Calculations on Zr2Ge(10-10) (P-62m) (thickness t = 6.4 Å) with DFT-r2SCAN yield a D(E) averaged from about 0.2 eV below to about 0.2 eV above EF of 1.414 states/eV per atom.
Calculations on Ge_Ga (site 3 of 3) in Ga3Al3P4As2 (Cm) (1-in-9 replacement) with vdW-DF3-opt2 (remark: doubtful: it includes the strain energy of another functional's geometry) yield a substitution energy E_sub of 1.4 eV.
With DFT-HSE06, we obtain for C_i^× in MoCo2Al (P4/mmm) (32-atom supercell) a D(E) averaged from about 0.4 eV below to about 0.4 eV above EF of 0.306 states/eV per atom.
Calculations on C_i^× in Nb5WC3 (P3m1) (36-atom cell, μi = μi(pure element)) with PET-MAD-S 1.6 (machine-learned potential) yield a formation energy E_f of -1.0 eV.
Calculations on Li_i^× in CaB2H8 (P42/m) (44-atom cell, μi = μi(pure element)) with DFT-r2SCAN yield a formation energy E_f of 1.0 eV.
Calculations on v_Pd^× (site 3 of 3) in Pd5Sn (Cmmm) (36-atom supercell) with DFT-r2SCAN yield a D(E) averaged from about 0.4 eV below to about 0.4 eV above EF of 0.664 states/eV per atom.
Calculations on BaPtNiAl5 (Imm2) with SOGGA yield a D(E) averaged from about 0.2 eV below to about 0.2 eV above EF of 0.326 states/eV per atom.
With DFT-r2SCAN, we obtain for MgCoF5 (C2/c) (remark: not the ground state) a maximum local spin moment of 3.186 Bohr magnetons.
Calculations on La_Nb^× in LaNb2Al4 (I4/mmm) (28-atom supercell) with DFT-r2SCAN yield a mean radial shift ⟨Δr⟩ of the defect's first neighbours (negative if inward) of 0.184 angstrom and a maximum host-atom displacement of 0.286 angstrom.
Calculations on Ta3Nb2Mo (Cmmm) with DFT-PBEsol yield an average volume per atom of 17 Å³/atom.
With DFT-r2SCAN, we obtain for Y_Ru in RuSn2 (I4/mcm) (1-in-8 replacement) a D(E) averaged from about 0.4 eV below to about 0.4 eV above EF of 0.527 states/eV per atom.
With DFT-r2SCAN, we obtain for Zn substituting for Pb in rock-salt PbSe (Fm-3m) (1 in 16) a lattice parameter a of 6.180 angstrom, an average nearest-neighbor distance at the 6-coordinate dopant site of 3.011 angstrom and a relative variation of the volume per atom of 0.077 %.
Calculations on Zr_Al^× (site 1 of 4) in YZr3Al8 (P3m1) (36-atom cell, μi = μi(pure element)) with PET-OMat-S (machine-learned potential) yield a formation energy E_f of 1.0 eV.
Calculations on Ir_Pt (site 2 of 2) in D024 TiPt3 (P63/mmc) (1-in-24 replacement) with DFT-r2SCAN yield a D(E) averaged from about 0.4 eV below to about 0.4 eV above EF of 0.475 states/eV per atom.
Calculations on Pb3Zr2TiO9 (P3m1) with SCAN0 yield a calculated largest energy gap near the Fermi level of 5.012 eV and a calculated energy gap between occupied and unoccupied states of 5.012 eV.
With DFT-PBEsol, we obtain for v_Se^× (site 1 of 2) in Pb3SSe2 (P21/m) (24-atom cell, μi = μi(pure element)) a formation energy E_f of 2.2 eV.